a single platinum adatom on the fluorine-terminated (111) surface of silicon (one fluorine atom per top-layer atom) was studied in r²SCAN+rVV10 (remark: the saddle lies beneath the surface; an idealized termination), where its dTS(ad–Si), shortest, lowest-barrier hop equals 2.27 Å, its vertical distance above the clean surface's outermost atom at the saddle of the minimum-barrier hop equals -3.64 Å, its Bader charge at the saddle point of the lowest-barrier hop equals -1.20 e and its absolute Hirshfeld spin moment of the adatom at the saddle point of the easiest hop equals 0.00 μB.

a single Ge adatom on bare CoSi2(111), ending in a Si-Co-Si trilayer was studied in r²SCAN+rVV10, where its shortest interatomic distance to Si at the equilibrium adsorption site (lowest in energy) equals 2.62 Å, its adatom height at the lowest-energy site, relative to the outermost atom of the clean surface equals 1.31 Å, its Bader partial charge at the energetically preferred site equals 0.24 e and its unsigned Hirshfeld spin moment of the adatom in its ground-state adsorption site equals 0.00 μB.